According to HSE, sodium nickel oxide [P2_1/c, no. 14] (shear strain of +4.5% between the [100] and [010] directions) has a magnetic moment per atom of 0.2 Bohr magnetons per atom.